Simulation summary

Q: What does GW (G₀W₀@PBE) give for AlTaO4 (C2/m) (-3.6% biaxial strain in the (001) plane)?
A: The calculated smallest direct gap is 6.643 eV.

Task: estimate the HSE06@PBE result for InGaAl2P4 (P-42m) (-1.2% uniaxial strain along [001]).
Answer: calculated smallest direct gap 2.366 eV